First-principles data

PET-OMat-S (machine-learned potential) run on orthorhombic zirconium palladium silicide ZrPdSi in Pnma, No. 62, Bi at the Zr position (Bi_Zr), 1 of 8 replaced finished: substitution energy = 3.56 eV
optPBE-vdW run on hexagonal Ti-Nb-Co compound TiNbCo₆ in P-6m2, No. 187, Sn at the Nb position (Sn_Nb), 1 of 6 replaced (remark: doubtful: it includes the strain energy of another functional's geometry) finished: substitution energy = 1.73 eV